Q: What does HSE06 give for AgIn<sub>2</sub>AsSe<sub>2</sub> (#119)?
A: The calculated least direct gap is 0.54 eV.

Q: What does r2SCAN+rVV10 give for CdSnSbP (#24)?
A: The calculated least direct gap is 0.07 eV.